Compound; Method; Remark; Result
Fm-3m LiF(100) on Fm-3m Ba2MgWO6(100); r2SCAN+rVV10; -; "work of separation 1.32 J/m²; shortest distance across 2.01 Å; interface dipole -0.511 eV"
cubic TmAu (110)/cubic In2O3 (110); r2SCAN+rVV10; this method failed a lab check: work of separation; work of separation 3.22 J/m²
Fm-3m SrF2(111) on I4/mmm Ba2SnO4(001); r2SCAN+rVV10; -; "work of separation 0.377 J/m²; shortest distance across 2.71 Å; interface dipole 0.525 eV"
Fm-3m Pd(100) on Fm-3m SrO(100); r2SCAN+rVV10; this method failed a lab check: work of separation; work of separation 1.15 J/m²
Ni (001) coating on ZrSiO4 (100); r2SCAN+rVV10; this method failed a lab check: a work of adhesion's change between two substrates; "work of separation 1.34 J/m²; work of adhesion (at most twice the metal's surface energy) 1.34 J/m²; contact angle 123 degrees"
C2/m SrBi2O4(100) on F-43m SiC(110); r2SCAN+rVV10; -; "work of separation 1.46 J/m²; shortest distance across 1.63 Å; interface dipole -2.21 eV"
Mo (110) coating on MoC (10−11); r2SCAN+rVV10; -; "work of separation 4.62 J/m²; work of adhesion (at most twice the metal's surface energy) 4.62 J/m²; contact angle 68.2 degrees; spacing 2.12 Å"
P63/mmc Tm(0001) on 4H SiC(0001)B, fit 2; r2SCAN+rVV10; this method failed a lab check: work of separation; work of separation 4.95 J/m²